Within BEEF-vdW, monoclinic Al3Ga3S6Te2Se (Cm) is found to have an energy of mixing from AlGaS2Se and AlGaS2Te in the Cm structure of 0.931 meV/atom.